- AlOs in Pm3̄m, vacancy-assisted iridium migration, occupying the Os lattice site, associated with a missing Os atom: DFT (r2SCAN) (remark: this method missed its lab check; an upper bound) extrinsic diffusion activation energy (fixed vacancy concentration) 2.88 eV
- unmodified GaN (101̄0) surface, ordered monolayer of the carboxylic acid C13H23F3O2 (R-COOH → RCOO* + H*, R = 12,12,12-trifluorododecyl, H* on a surface anion), areal density 3.04 nm⁻², 1-molecule supercell: rev-vdW-DF2 n(gauche) for the tail bonds 0 per cell, average number of molecule–surface bonds 2 per molecule, average length of the bonds between the molecule's oxygen and surface gallium 1.98 Å
- Rh(acac)(cod) adsorbed on Rh(211), acac: acetylacetonate, cod: 1,5-cyclooctadiene: optB88-vdW//rev-vdW-DF2 (remark: the same calculation in rev-vdW-DF2 missed its lab check on binding energies) harmonic Gibbs free energy of adsorption at 10 Pa and 200 °C -2.06 eV, harmonic Gibbs free energy of adsorption at 10 Pa and 300 °C -1.75 eV, harmonic Gibbs free energy of adsorption at 10 Pa and 400 °C -1.44 eV
- clean Ge(100)-p(2×2) (buckled dimers) + 4.7 HCl/nm², recoil ejection of Cl from the surface, T = 0 K, cell area A = 1.28 nm², outward recoil ⊥ surface, outermost Cl bound to 1 surface Ge: PBEsol on r²SCAN geometries (remark: the same calculation in r2SCAN missed its lab check on differences between elements' cohesive energies) ΔE for removal of neutral Cl to infinity (all atoms frozen) 3.97 eV
- amorphous In-Ga-Zn-O (In:Ga:Zn = 1:4:1), O atom (bonded to 2 In and 1 Zn; 3.38 Å from the defect) at interstitial H (charge -1; as H on metal; nearest metals Ga at 1.7 Å, Zn at 1.9 Å, Zn at 2.6 Å, Ga at 3.1 Å and Ga at 3.3 Å): LAK on r²SCAN geometries (remark: such values missed their lab check; a learned potential made the glass; usually not the lowest form at this charge) ¹⁷O quadrupolar coupling constant C_Q 5.06 MHz
- excess Hf atom in non-crystalline Ni₅₀Zr₅₀, optimized from starting points in the largest free-volume pockets, avg. over sites: RPBE on r²SCAN geometries (remark: not checked against measurements; a learned potential made the glass) insertion energy relative to bulk Hf 0.31 eV
- amorphous InGaZnO₄ with a low mass density of 4.75 g cm⁻³, O atom (neighbours Zn at 2.01 Å (which has 4 O), In at 2.07 Å (6 O), In at 2.16 Å (4 O); 3.63 Å from the defect) at an O vacancy holding one H (charge 0; as H on metal; the missing O was bonded to 3 In; nearest metals In at 2.3 Å, In at 2.3 Å, In at 3.0 Å, Zn at 3.2 Å and Ga at 3.2 Å): DFT (r2SCAN) (remark: a learned potential made the glass; this form is never the stable one in HSE06) local s spin magnetization inside the PAW sphere 0.008 electrons, p-orbital spin population in the atom's PAW sphere 0.086 electrons
- reaction Ru(acac)2(CO)2* → Ru(acac)2(CO)* + CO* on Ru(0001) precovered with 5.0 CH3 per nm², 1.59 nm² cell, acac: acetylacetonate: harmonic transition-state theory on r²SCAN+rVV10//rev-vdW-DF2 (remark: the same calculation in rev-vdW-DF2 missed its lab check on clean surfaces' barriers; may be too fast, as any rise to the separated fragments isn't counted) 200 °C forward rate constant, log10(k/s⁻¹) 10.0, 300 °C forward rate constant, log10(k/s⁻¹) 10.5, 400 °C forward rate constant, log10(k/s⁻¹) 10.9
- La-substituted Pbca ZrO₂ (antipolar orthorhombic), La/(all cations) = 12.5%, compensating O vacancy site fraction = 3.12%, in-plane cell vectors of the polar phase's (111) plane scaled by +2% biaxial strain, own orientation of lowest energy, one special quasi-random Zr₂₈La₄O₆₂ cell: DFT (PBEsol) (remark: not checked against measurements) E − E(monoclinic film) -18.6 meV per formula unit
- cluster of 3 Ti atoms on the clean rutile TiO₂(110) surface, most stable structure located, not reacted with the substrate: r²SCAN+rVV10 (remark: this method missed its lab check; the intact adatom is only metastable; rests on an intact structure that is metastable against reacting with the surface; the flat form may be barely stable, or a saddle; depends on the slab's thickness) energy per atom to break the cluster up completely into isolated adatoms on the surface -0.36 eV, detachment energy of one atom to an isolated adatom -0.65 eV
- hydroxylated monoclinic HfO₂(001) surface (7.6 bridging OH/nm²), surface O atom (bonded to 2 Hf, and to Cl of the adsorbate; level with the adsorbate-free surface's top heavy atom) beside reacted ClF3 (split into ClF2 (on Hf and O) and F (on Hf)), adsorption density 0.95 nm⁻²: r²SCAN ΔSCF on r²SCAN+rVV10 geometries (remark: its lab check passed, but had no case like this; other products may be lower) initial-state term of ΔEB(O 1s) relative to the substrate line 2.87 eV
- bare Cu2O(111), O atom (in C11H19O2; bonded to C, and to Cu of the surface; one of 2 alike) of reacted 2,2,6,6-tetramethyl-3,5-heptanedione (enol) (split into C11H19O2 (on Cu) and H (on O)), coverage 0.81 per nm²: r²SCAN on r²SCAN+rVV10 geometries (remark: another termination may be more stable; the surface is metastable, as it has a lower form; includes a rearrangement of the slab; other products may be lower) initial-state Bader charge of O (no core hole) -1.21 e, initial-state O 1s CLS range over like atoms (max − min) 0.10 eV